{"formula": "Y2HfSiO7", "sg": "No. 8", "xc": "RPBE", "formation enthalpy [eV per atom]": -3.26}
{"formula": "LiIn", "sg": "No. 166", "xc": "r2SCAN", "formation enthalpy [eV per atom]": -0.23}
{"formula": "Lu12MnFe2Pb2", "sg": "I4/mmm", "xc": "PBE", "formation enthalpy [eV per atom]": -0.21}
{"formula": "ordered Hf0.5Ti0.5S2", "sg": "No. 115", "xc": "PBEsol", "formation enthalpy [eV per atom]": -1.20}
{"formula": "NaScZr2O6", "sg": "No. 121", "xc": "PW91", "remark": "doubtful: it includes the strain energy of another functional's geometry", "formation enthalpy [eV per atom]": -3.16}
{"formula": "ordered CdS0.8Se0.2", "sg": "No. 139", "xc": "SevenNet-0 (machine-learned potential)", "formation enthalpy [eV per atom]": -0.50}
{"formula": "MoSe2", "case": "2D form", "xc": "AM05", "formation enthalpy [eV per atom]": -0.67}
{"formula": "Zn2PCl", "sg": "P3m1", "xc": "PBEsol+D3(BJ)", "formation enthalpy [eV per atom]": -0.38}
{"formula": "ordered In0.5Al0.5N", "sg": "No. 187", "xc": "r2SCAN", "formation enthalpy [eV per atom]": -0.46}
{"formula": "Ga4B2N3Sb3", "sg": "No. 8", "xc": "MS2", "remark": "doubtful: it includes the strain energy of another functional's geometry", "formation enthalpy [eV per atom]": 0.08}
{"formula": "chalcopyrite ZnSnAs2", "sg": "I-42d", "xc": "SevenNet-l3i5 (machine-learned potential)", "formation enthalpy [eV per atom]": -0.20, "observed": "formation enthalpy = -0.152 eV/atom"}
{"formula": "W2NbAl9", "sg": "No. 2", "xc": "MACE-MPA-0 (machine-learned potential)", "remark": "doubtful", "formation enthalpy [eV per atom]": -0.28}